DFT results

monoclinic V8AlGe2 (C2/m)
functional: r²SCAN
number of electrons in occupied 4p states per Ge atom: 3.2
DOS-weighted average of E − EF over occupied Ge 4p states: -3.76 eV

AgNi(SO4)F (P-1)
functional: r2SCAN+U
electron effective mass at 20° from the b axis: 12 m_e
effective electron mass at 16° to the [111] direction: 28 m_e
effective electron mass at 8° to the [10−1] direction: 48 m_e

hexagonal LaMg2In3 (P63/mmc)
functional: r²SCAN
avg. Bader charge (La): 1.26 e
avg. Bader charge (Mg): 1.33 e
avg. Bader charge (In): -1.31 e

tetragonal Ca5InAl2 (I4/mcm)
functional: r²SCAN
In atomic magnetic moment μ(In): -0.06 μ_B

tetragonal SrRhAgAs (P4/nmm)
functional: r²SCAN
avg. Bader charge (Sr): 1.36 e
avg. Bader charge (Rh): -0.30 e
avg. Bader charge (Ag): -0.47 e
avg. Bader charge (As): -0.59 e

Sc5Rh6Au (Immm)
functional: r²SCAN
Sc 3d projected DOS at the Fermi level (states/eV per Sc atom): 0.27
Rh 4d projected DOS at the Fermi level (states/eV per Rh atom): 0.22
Au 5d projected DOS at the Fermi level (states/eV per Au atom): 0.087

TiNiPd6 (P4/mmm)
functional: r²SCAN
Ti 3d projected DOS at the Fermi level (states/eV per Ti atom): 0.40
Ni 3d projected DOS at the Fermi level (states/eV per Ni atom): 1.11
Pd 4d projected DOS at the Fermi level (states/eV per Pd atom): 0.56

tetragonal ordered YCu2Ge1.5Si0.5 (P-4m2)
functional: r²SCAN
mean Y Bader volume: 15.5 Å3
mean Cu Bader volume: 14.6 Å3
mean Ge Bader volume: 19.3 Å3
mean Si Bader volume: 17.4 Å3

tetragonal C20H36BrCuN4 (I-4m2)
functional: r2SCAN+rVV10
Vzz(N): 0.36 ×10²¹ V/m²
ηQ(N): 0.52
magnitude of e²qQ/h at the N site: 0.177 MHz
N NQR frequency ν_NQR (highest line): 0.156 MHz
Vzz(Cu): -0.117 ×10²¹ V/m²
ηQ(Cu): 0.00

tetragonal YRuRhP2 (I-4m2)
functional: r²SCAN
cell volume per atom: 15 Å³/atom

tetragonal VRhGe (P4/nmm)
functional: r2SCAN with spin–orbit coupling
MAE density: -0.31 MJ/m³
magnetocrystalline anisotropy energy: -0.083 meV per magnetic atom

monoclinic CaFe2O2(AsO4)2 (C2/m)
functional: HSE06
calculated energy band gap: 2.0 eV

monoclinic YMnInTe3 (P21/m)
functional: r2SCAN+rVV10
effective mass of electrons: 1.20 m_e

BaYS2 (R3m)
functional: r2SCAN+rVV10
dNN(Y–S): 2.76 Å
dNN(Ba–S): 3.10 Å

orthorhombic VPd2Pt5 (Pbam)
functional: r²SCAN
μ0M: 0.071 T
Fermi-level spin polarization: 27 %

monoclinic Fe6Zn2CN (C2/m)
functional: r²SCAN
Vzz(N): 0.55 ×10²¹ V/m²
ηQ(N): 0.33
magnitude of e²qQ/h at the N site: 0.270 MHz
N NQR frequency ν_NQR (highest line): 0.225 MHz

tetragonal Rb2NaNi2F7 (I4/mmm)
functional: r2SCAN+U
calculated smallest direct gap: 5.22 eV

monoclinic ThPuBr5 (P21/m)
functional: HSE06
calculated energy band gap: 0.0 eV

tetragonal Cu2MgBr4 (I-42m)
functional: r2SCAN+rVV10
ΔHf: -0.9 eV/atom

orthorhombic La6Au5Zn (Immm)
functional: r²SCAN
ωp: 4.20 eV
√⟨v_F²⟩: 5.14 ×10⁵ m/s
ρλ: 15.5 ×10⁻¹⁶ Ω m²
minimum plasma energy ħω_p: 3.96 eV
plasma frequency along the direction where it is highest: 4.53 eV
product of resistivity and electron mean free path along the most favourable axis: 13.2 ×10⁻¹⁶ Ω m²

V2Rh3Pt3 (P-6m2)
functional: r²SCAN
magnetic moment per atom: 0.0 μ_B/atom

TiCrAl6 (P4/mmm)
functional: r²SCAN
remark: metallic, and in good metals electrons carry most of the heat
bulk modulus divided by modulus of rigidity: 1.38
P-wave velocity VP: 7.79 km s⁻¹
transverse acoustic velocity: 4.73 km s⁻¹
average speed of sound: 5.23 km s⁻¹
Debye temperature TD: 628 K
minimum lattice thermal conductivity: 1.6 W/m·K

rhombohedral RbAcSeS (R3m)
functional: r2SCAN+rVV10
valence-band separation Ev1 − Ev2: 0.00 eV

monoclinic Sc2ZrSe4 (C2/m)
functional: r²SCAN
dNN(Sc–Se): 2.68 Å
dNN(Zr–Se): 2.70 Å